Simulation summary

We ran SevenNet-l3i5 (machine-learned potential) on Cu2CdTiS2Se2 (space group Fmm2) and found that its formation enthalpy is -0.63 eV atom⁻¹.
When Ba2MnO2Cl2 (space group I4/mmm) is calculated with PBEsol+SOC (remark: not the ground state), the total magnetic moment per atom is 0.67 μB/atom.